Computed values

| Crystal | Symmetry | Functional | Electron effective mass along b [m₀] | me* at 16° from [101] [m₀] | me* at 9° from [10−1] [m₀] |
|---|---|---|---|---|---|
| Cl2FHgRb | P21/m, monoclinic | r2SCAN+rVV10 | 0.50 | 0.53 | 0.73 |